Calculated properties

TlPbZrTaO6 [#39], element: Zr | harmonic phonons in HSE06 (as a correction to r2SCAN's) | per-axis RMS thermal displacement of Zr atoms at 0 K from HSE06 0.0331 Å | per-axis RMS thermal displacement of Zr atoms at 298 K from HSE06 0.066 Å